{"compound": "gas-phase reaction Al(CH2CHCH2)Cl2 → Al(CH2CHCH2)Cl + Cl", "method": "a collision-limit estimate on ωB97M-V//PBE0-D3(BJ) with Lindemann falloff", "remark": "not checked against measurements", "log10 of an upper bound on the rate constant in s⁻¹ (300 °C, in 100 Pa of N2)": -28.4}
{"compound": "reaction Mo(EtCp)* → Mo* + (EtCp)* on Mo(110)", "method": "rev-vdW-DF2", "Mo-C distance in the transition state (breaking bond) [Å]": 3.28, "magnitude of the transition state's imaginary frequency (rigid slab) [cm-1]": 71, "net Bader charge on the adsorbate in the transition state [e]": -1.12, "zero-point correction to the forward barrier [eV]": 0.04}
{"compound": "bare RuAl(110) following chlorine adsorption, 16.0 × 10¹⁴ cm⁻² Cl added", "system": "1.00 nm² cell", "method": "rev-vdW-DF2//r2SCAN+rVV10", "remark": "a rebuilt layer, which a real surface needn't reach; r2SCAN+rVV10 missed its lab check on level shifts; r2SCAN+rVV10's magnetism here may be an artefact", "work function [eV]": 7.35, "change in work function from the unmodified surface [eV]": 2.42}
{"compound": "isolated Mg⁰–Ga⁰ atom pair", "system": "lowest electronic state found, relative to the separate atoms", "method": "scalar-relativistic ωB97M-V", "remark": "not checked against measurements", "interaction energy (0.5 Å apart) [eV]": 742.0, "interaction energy (0.6 Å apart) [eV]": 435.2, "interaction energy (0.7 Å apart) [eV]": 264.7, "interaction energy (0.8 Å apart) [eV]": 158.0, "interaction energy (0.9 Å apart) [eV]": 96.29, "interaction energy (1 Å apart) [eV]": 61.02}